compound  space group  functional  net spin moment [μB/atom]
triclinic Cl6 K2 Ti1 Tl1  P-1  r2SCAN+U+rVV10  0.10
EuRuCdH6  F-43m  DFT (r2SCAN)  0.78
tetragonal F11 Rh2 Sr1  I4/mcm  DFT (r2SCAN)  0.21
Na4Np3PuTe8  R-3m  r2SCAN+rVV10  1.06